hexagonal lanthanum(III) oxide [P-3m1, No. 164], fluorine–vacancy defect pair (F_O–Va_O), charge -3, spin 1, on the O site with 6 La at a mean 2.73 Å and the O site with 4 La at a mean 2.39 Å, about C1 symmetry, nucleus: F with 6 La at 2.64 to 2.95 Å and 1 O at 2.98 Å, part of the defect, 2.91 Å from the atom with the most spin | HSE06 (remark: the ground state is unsure; in a test radical the isotropic part was over 25% off the all-electron value) | smallest-magnitude principal value of the ¹⁹F hyperfine tensor: 32.2 MHz | ¹⁹F principal hyperfine coupling constant (intermediate in magnitude): 36.3 MHz | ¹⁹F hyperfine A-tensor eigenvalue with the largest absolute value: 48.7 MHz | core spin-polarization component of the ¹⁹F isotropic HFCC: -2.95 MHz